First-principles data

| Compound | Space group | Case | Functional | Remark | Surface energy per unit area [J/m2] |
|---|---|---|---|---|---|
| InBiSe₂ | R3̄m | (101̄0) facet, film thickness 6.1 Å | PET-OMat-S (machine-learned potential) | - | 0.25 |
| BaMnN₃ | Cmcm | (100) facet, film thickness 8.3 Å | BEEF-vdW | doubtful: it includes the strain energy of another functional's geometry | 0.91 |
| Cu₆Al | R3̄m | (112̄0) facet, film thickness 6.5 Å | EAM (force field) | - | 1.40 |
| IrSbAs | P2₁/c | (001) facet, film thickness 14.7 Å | DFT-LDA | doubtful: it includes the strain energy of another functional's geometry | 1.37 |
| WCo₂Ni | I4/mmm | (100) facet, film thickness 3.6 Å | PET-OMat-S (machine-learned potential) | - | 2.90 |
| SrNi₂P₂ | I4/mmm | (100) facet, film thickness 11.7 Å | GGA-PBEsol | - | 1.11 |
| Sn2HgBi2 | P-1 | (100) surface, 13.2 Å film | r2SCAN meta-GGA | doubtful: it includes the strain energy of another functional's geometry | 0.35 |
| MnFeSi | P6̄2m | (101̄0) facet, film thickness 10.9 Å | r2SCAN meta-GGA | - | 2.27 |
| Cd₃STe₂ | P3m1 | (112̄0) facet, film thickness 4.4 Å | r²SCAN+D3(BJ)-ATM | - | 0.31 |
| ZnHfN₂ | I4̄2d | (110) facet, film thickness 9.9 Å | r2SCAN meta-GGA | - | 1.83 |
| LaRhNiGa2 | P4/nmm | (100) surface, 8.5 Å film | DFT-LDA | doubtful: it includes the strain energy of another functional's geometry | 1.56 |
| CeCoGe₃ | I4mm | (100) facet, film thickness 10.6 Å | GGA-PBEsol | - | 1.25 |
| Ag₄Sn | I4/m | (101) facet, film thickness 3.5 Å | SevenNet-l3i5 (machine-learned potential) | - | 0.83 |
| BaSr4Ca8 | C2/m | (110) surface, 10.3 Å film | r2SCAN meta-GGA | - | 0.51 |
| CaCu₈As₄ | I4/m | (101) facet, film thickness 3.6 Å | optPBE-vdW | doubtful: it includes the strain energy of another functional's geometry | 0.90 |
| CaAgGa₄ | C2/m | (110) facet, film thickness 15.3 Å | DFT-LDA | doubtful: it includes the strain energy of another functional's geometry | 0.85 |
| LaO₃ | Cmcm | (001) facet, film thickness 10.4 Å | r²SCAN+D3(BJ)-ATM | - | 0.86 |
| HfZrAg | P4/mmm | (110) facet, film thickness 6.8 Å | r²SCAN+SOC | doubtful: it includes the strain energy of another functional's geometry | 1.96 |
| SrPtCuAl5 | Imm2 | (010) surface, 10.9 Å film | r²SCAN+D3(BJ)-ATM+SOC | doubtful: it includes the strain energy of another functional's geometry | 1.48 |
| VCu₂ | I4/mmm | (110) facet, film thickness 8.8 Å | r2SCAN meta-GGA | - | 2.15 |
| ZrIrCuAl | F4̄3m | (110) facet, film thickness 4.4 Å | MS1 | doubtful: it includes the strain energy of another functional's geometry | 1.70 |
| Hf₃CSb | Cmcm | (100) facet, film thickness 3.5 Å | HSE06 hybrid DFT | doubtful: it includes the strain energy of another functional's geometry | 2.04 |
| TaVB₄ | P6/mmm | (112̄0) facet, film thickness 7.6 Å | optPBE-vdW | doubtful: it includes the strain energy of another functional's geometry | 2.75 |
| MgZn₂O₃ | P3̄m1 | (112̄0) facet, film thickness 7.5 Å | r2SCAN meta-GGA | - | 1.99 |
| Cu₈Al₃ | C2/m | (100) facet, film thickness 11.9 Å | PET-OMat-S (machine-learned potential) | - | 1.68 |
| Au₃Ag₇ | C2/m | (001) facet, film thickness 14.3 Å | HSE12s | doubtful: it includes the strain energy of another functional's geometry | 0.96 |
| RbMnSe₂ | I4̄m2 | (100) facet, film thickness 7.9 Å | DFT-LDA | doubtful: it includes the strain energy of another functional's geometry | 0.47 |
| Rh₃CuGa₄ | I4/mmm | (100) facet, film thickness 8.0 Å | MACE-MPA-0 (machine-learned potential) | - | 0.90 |
| AgF | P6₃/mmc | (101̄0) facet, film thickness 10.6 Å | HSE06 hybrid DFT | doubtful: it includes the strain energy of another functional's geometry | 0.29 |
| Hf₂PdCu₂ | P4/mbm | (100) facet, film thickness 10.2 Å | HSE06 hybrid DFT | doubtful: it includes the strain energy of another functional's geometry | 1.80 |
| CaLaS₂ | P4/mmm | (110) facet, film thickness 8.6 Å | r²SCAN+SOC | - | 0.59 |
| 9R Li | R3̄m | (0001) facet, film thickness 5.0 Å | vdW-DF | - | 0.56 |